TiCa2O4 [I4/mmm]; r²SCAN; electron-polaron mass m_pol: 1.8 m₀; hole polaron effective mass: 4.6 m₀